Computed values

Compound & System & Theory & Remark & Result \\
\hline
adsorbate-free Ru (0001) facet & surface Ru atom (bonded to 9 Ru, and to C of the adsorbate; level with the adsorbate-free surface's top heavy atom; one of 2 alike) beside intact adsorbed hexafluorobutadiene, coverage 0.99 × 10¹⁴ cm⁻² & RPBE ΔSCF on r2SCAN+rVV10 geometries & its lab check passed, but had no case like this & Fermi-referenced Ru 3d5/2 XPS binding energy calibrated to a single measured peak 279.66 eV; Ru 3d5/2 relative binding energy (substrate line set to zero) -0.33 eV \\
Nb(110) with 3.3 Br/nm² on the terrace & etch step *NbBr3 + *Br → NbBr4(g) (the Nb is an adatom, and takes Br from the terrace), 1.23 nm² supercell & rev-vdW-DF2//r2SCAN+rVV10 & not checked against measurements; other bonds change too; the open-shell product is less sure & reaction energy including product desorption 5.75 eV; energy to desorb the gaseous product 5.43 eV; energy to desorb the gaseous product from its lowest-energy adsorbed form found 5.66 eV \\